Task: estimate the r²SCAN result for P bound to the Si vacancy in Ni₂Si in Pnma, no. 62 (P coordinated by 9 Ni).
Answer: d_min(P-Ni) 2.21 Å and P–vacancy distance (vacancy on the nearest ideal Si site) 0.09 Å